First-principles data

When the reaction N2H4* → 2 NH2* on Ru(0001) precovered with 1.9 (EtCp) per nm² (1.59 nm² cell) is calculated with rev-vdW-DF2 (remark: this method missed its lab check on clean surfaces' barriers; the clean surface's cell may differ in width), the coverage-induced shift of the transition-state energy from its clean-surface value, both relative to the gas phase is 0.58 eV.

We ran rev-vdW-DF2 on the reaction Mo((CH3)3CN)2(N(CH3)2)2* → Mo(CH3C(CH2)(CH3)N)((CH3)3CN)(N(CH3)2)2* + H* on Mo(321) precovered with 5.4 Al per nm² (1.67 nm² cell) (remark: this method missed its lab check on clean surfaces' barriers; the clean surface was searched harder than the layer) and found that its coverage-induced shift of the transition-state energy from its clean-surface value, both relative to the gas phase is 1.84 eV.

We ran RPBE//rev-vdW-DF2 on the reaction Rh(acac)3* → Rh(acac)2* + acac* on Rh(111) precovered with 10.2 Si per nm² (1.57 nm² cell, acac: acetylacetonate) (remark: the saddle is mainly another motion than the bond's breaking; the clean surface's value is doubtful) and found that its coverage-induced shift of the transition-state energy from its clean-surface value, both relative to the gas phase is -1.71 eV.

We ran rev-vdW-DF2 on the reaction Ir(MeCp)(cod)* → Ir(cyclo[CCH2CH2CHCHCH2CH2CH])(MeCp)* + H* on Ir(111) precovered with 1.2 (MeCp) per nm² (1.61 nm² cell, cod: 1,5-cyclooctadiene) (remark: this method missed its lab check on clean surfaces' barriers; the barrier may be too high, as the path starts above the reactants' lowest state; it binds differently on the clean surface; the clean surface's value is doubtful) and found that its coverage-induced shift of the transition-state energy from its clean-surface value, both relative to the gas phase is 0.59 eV.